Task: estimate the PBEsol result for tetragonal ordered CaCd3Si0.5Ge0.5 (space group P4mm) (uniaxial [001] strain of -0.8%).
Answer: unit-cell edge length a 6.203 angstrom, length of lattice vector c 5.961 angstrom, theoretical density 6.193 g/cc, average nearest-neighbour interatomic distance 2.761 angstrom, min. Ge–1NN distance 2.574 angstrom and first-shell Ge bond distance (max.) 2.753 angstrom